Computed values

DFT (r2SCAN) run on CaAsO3 (space group P1) finished: ⟨V_Bader⟩(Ca) = 12.5 Å³, ⟨V_Bader⟩(As) = 11.5 Å³, ⟨V_Bader⟩(O) = 16.1 Å³
r²SCAN+rVV10 run on tin telluride Sn5Te7 (space group P-3m1) finished: ⟨V_Bader⟩(Sn) = 23.7 Å³, ⟨V_Bader⟩(Te) = 37.4 Å³